Compound & Space group & System & Theory & Remark & Result \\
\hline
Fe4Pt2Pd2Ni & C2/m & (100) surface, 5.4 Å film & PBEsol+DMFT & - & largest lasting magnetic moment of any d shell in the paramagnetic regime 2.913 μB; max. d-shell μ_inst 3.025 μB \\
Mo2CSi & P-6m2 & (11-20) surface, 7.4 Å film & r2SCAN+SOC & - & E_vac − EF 4.20 eV \\
Ta6WMo5 & Immm, No. 71 & - & optB86b-vdW & - & electronic density of states near the Fermi level (within about 0.4 eV) 0.753 states/eV per atom \\
CsMgTlCl6 & P312 & - & N12 & doubtful & theoretical maximum gap around the Fermi energy 3.363 eV \\
Ba2MgPtO6 & Fm-3m & - & r²SCAN & - & electronic density of states near the Fermi level (within about 0.4 eV) 0.636 states/eV per atom \\
Nb6WPd & I4/mmm, No. 139 & - & r2SCAN+rVV10 & - & electronic density of states near the Fermi level (within about 0.2 eV) 0.715 states/eV per atom \\
NbS2 & P-6m2, No. 187 & freestanding sheet, number of layers: 2 & r2SCAN+D3(BJ) & - & electronic density of states near the Fermi level (within about 0.2 eV) 0.890 states/eV per atom \\
Y2Sc5InN8 & C2/m, No. 12 & neutral v_Sc center (site 3 of 3), 32-atom host supercell & r²SCAN & doubtful: the moment doesn't fit the electron count, so bands are partly filled on this k-mesh & M_tot per cell 2.647 μB; largest local spin magnetic moment μ_spin 0.597 μB \\
Mg3Ga2Al & - & film, in (010) orientation,, ~7 Å slab cut parallel to {001} of the tetragonal parent structure, with In occupying the outermost Mg sites & DFT-LDA & - & theoretical band-gap energy 0.00 eV \\
La2Pt8P & Cm, No. 8 & neutral La_Pt center (site 2 of 5), 33-atom host supercell & r²SCAN & - & electronic density of states near the Fermi level (within about 0.4 eV) 0.477 states/eV per atom \\
Ca2Hf3O8 & C2/m, No. 12 & (100) face, 15.7 Å thin film & HSE & doubtful: it includes the strain energy of another functional's geometry & surface energy γ 0.76 J m-2 \\
LaPtSi2 & Cmcm, No. 63 & - & r²SCAN & - & electronic density of states near the Fermi level (within about 0.4 eV) 0.335 states/eV per atom \\
Pb4SnS2Se3 & R-3m, No. 166 & (11-20) face, 4.2 Å thin film & SevenNet-0 (machine-learned potential) & - & surface energy γ 0.14 J m-2 \\
Ag3Al & C2/m, No. 12 & - & GGA-PBEsol & doubtful: it relaxed to a cell whose proportions differ from the given one's by over 8% & average volume per atom 16.2 A^3/atom \\
PtPd2Cu & Cmcm, No. 63 & (001) face, 9.6 Å thin film & HSE & - & E_vac − EF 5.20 eV \\
La2CuAl3 & P6_3/mmc, No. 194 & neutral v_Al center, 36-atom host supercell & r²SCAN & - & average outward movement of the atoms coordinating the defect site -0.001 Å; max. displacement of host atoms 0.330 Å \\